DFT results

crystal & space group & method & average QTAIM atomic volume of Sc [Å³] & average QTAIM atomic volume of Ir [Å³] & average QTAIM atomic volume of B [Å³] \\
\hline
Sc2Ir5B4 & Fmmm & r²SCAN & 11.1 & 18.4 & 7.5 \\